Crystal	Case	Method	Remark	Energy relative to Ab Ba stacking [meV per unit cell]	Interlayer spacing between the facing atomic planes [Å]
an antiparallel bilayer of BN midway between Ab Ba and Ab Cb stacking	sites lettered from the bottom, anions in capitals	optB86b-vdW	not checked against measurements; sensitive to the choice of valence shells	5.33	3.323